First-principles data

Task: estimate the binary-encounter-Bethe (BEB) theory on Hartree-Fock orbitals with an ωB97M-V threshold result for gaseous SbO2F (name: fluorodioxoantimony) (remark: not checked against measurements).
Answer: maximum total electron ionization cross section σ_max 6.76 Å² and electron energy at the peak of the ionisation cross section 96 eV